We ran DFT-HSE06 on RhNi2Zn3 (P4/mmm) and found that its density of states within about 0.2 eV of the Fermi level is 0.238 states/eV per atom.

We ran DFT-PBEsol on TaPd2P2 (#164) and found that its density of states within about 0.2 eV of the Fermi level is 0.470 states/eV per atom, its shear modulus (Hill average) is 51.51 GPa, its Young's modulus (Hill average) is 141.5 GPa, its elastic constant C11 is 256.3 GPa, its elastic constant C12 is 142.3 GPa and its elastic constant C13 is 161.8 GPa.

When MoIr3 (P63/mmc) (+0.75% biaxial strain in the (0001) plane) is calculated with r²SCAN-L, the density of states within about 0.2 eV of the Fermi level is 0.656 states/eV per atom, the energy relative to the unstrained cell is 2.880 meV/atom and the mean in-plane stress, positive in tension is 4.678 GPa.

We ran DFT-HSE06 on SrPd2Pt2Ag (#44) and found that its density of states within about 0.2 eV of the Fermi level is 0.402 states/eV per atom.

When Nb2Mo3 (#166) (at 6 gigapascals) is calculated with HSEsol, the density of states within about 0.2 eV of the Fermi level is 0.429 states/eV per atom.

We ran PBEsol+SOC on FeCoNi (#107) and found that its density of states within about 0.2 eV of the Fermi level is 1.134 states/eV per atom, its largest spin moment on one atom is 2.507 μB and its largest orbital moment on one atom, in size is 0.083 μB.

When MoVS4 (P-6m2) is calculated with DFT (LDA), the density of states within about 0.2 eV of the Fermi level is 0.540 states/eV per atom and the largest spin moment on one atom is 0.000 μB.

We ran DFT-PBEsol on ScNi4Cd (#216) (at the lattice parameters of ScNi4Zn) and found that its density of states within about 0.2 eV of the Fermi level is 0.661 states/eV per atom, its Drude plasma energy (mean over directions) is 3.880 eV and its resistivity times mean free path, ρλ (mean over directions) is 11.74 10⁻¹⁶ Ω m².